Computed values

PBE0 predicts that 4H-ZnS [P63mc] has a calculated Eg of 4.21 eV. Experiment gives it a band gap of 3.85 eV (4H).
HSE06@PBE predicts that Pb2Sn4S3Se3 [Pm] (remark: doubtful: the k-points may have missed a band edge, or a crossing of bands) has a calculated HOMO-LUMO energy gap ΔEHL of 0.000 eV.
r²SCAN+D4 predicts that the (0001) surface of corundum-type In2O3 [R-3c] (7.3 Å film) has a surface energy of 1.44 J/m^2.
SCAN gives a trigonal Mg₂SSe(112̄0) slab [P3m1] (10.3 Å film) a calculated Eg of 3.51 eV.